With r²SCAN+rVV10, we obtain for NaTl-type LiGa(111) grown on MoSi2-type OsAl2(001) a shortest distance across of 2.65 Å and an interface dipole of -0.17 eV.
With r²SCAN+rVV10, we obtain for P63/mmc Hf(10-10) on P3121 Se(10-10) a shortest distance across of 2.52 Å and an interface dipole of -1.02 eV.